r²SCAN gives Co at the Σ9 (221)[1-10] symmetric tilt grain boundary in fcc Cu (replacing Cu, 1.3 solute atoms per nm²) (remark: the solute's site lies off the boundary plane) a Bader charge of the Co solute of 0.20 e and a Co impurity moment of 1.83 μB.